First-principles data

Within HSE06 hybrid DFT, Ba2As2O7 (space group C2/c) is found to have a formation energy of -2.16 eV per atom.
The (110) surface plane of perovskite BaSnO3 was studied in r2SCAN meta-GGA, where its surface energy equals 1.44 J/m².
Pt3Ru2IrO12 (space group Cmmm) was studied in r2SCAN meta-GGA, where its volume equals 10.7 Å³ per atom.
The (102) surface plane of ordered TiGe1.5Si0.5 (space group Pmma) was studied in r2SCAN meta-GGA, where its work function equals 4.81 eV.
La4Cu3RhO12 (space group P2_1/c) was studied in HSE06 hybrid DFT, where its theoretical band gap equals 1.04 eV.
MoS3 (space group Ama2) was studied in HSE06 hybrid DFT, where its theoretical band gap equals 1.43 eV.
GdNi3 (space group P6_3/mmc) was studied in r2SCAN meta-GGA, where its formation energy equals -0.32 eV per atom.
TaNb2O4(PO4)2F (space group P2_1/c) was studied in HSE06 hybrid DFT, where its theoretical least direct gap equals 4.28 eV and its theoretical band gap with spin-orbit coupling equals 4.26 eV.
Within r2SCAN meta-GGA, the (10-11) surface of Na3Ti8N12 (space group P-3m1) is found to have a surface energy of 0.91 J/m².
The (001) surface of Ir24Ge2O3 (space group P-1) (slab: large) was studied in r2SCAN meta-GGA, where its adsorption energy of H by r2SCAN equals -0.77 eV, its adsorption energy of OOH by r2SCAN equals 4.07 eV and its adsorption energy of H less that of OOH by r2SCAN equals -4.84 eV.
Within HSE06 hybrid DFT, LuCl2 (space group P6_3/mmc) is found to have a theoretical least direct gap of 1.39 eV.
Zn3Ga7Ge3N13 (space group P6_3) was studied in r2SCAN meta-GGA, where its net magnetic moment equals 0.00 μB per atom.
Within r²SCAN+rVV10, MgHfPt2Sb2 (space group P-4m2) is found to have a formation energy of -0.93 eV per atom.
Within r2SCAN meta-GGA, BaRu2B2 (space group I4/mmm) (face: (0 0 1)) is found to have a mean surface energy of the equilibrium shape of 1.27 J/m², a share of the equilibrium shape on its main form of face of 40 %, a flatness of the equilibrium shape of 2.03, an elongation of the equilibrium shape of 1, a sphericity of the equilibrium shape of 0.86 and a formation energy of a 5 nm particle of -0.164 eV per atom.
Within r2SCAN meta-GGA, MgSc2Se4 (space group Pmma) is found to have a density of 4.25 g/cm³, an energy above competing phases of 100 meV/atom and a cohesive energy of 4.57 eV/atom.
Within HSE06 hybrid DFT, Sr12Al14O32Te (space group I-4) is found to have a theoretical least direct gap of 2.55 eV and a theoretical band gap with spin-orbit coupling of 2.35 eV.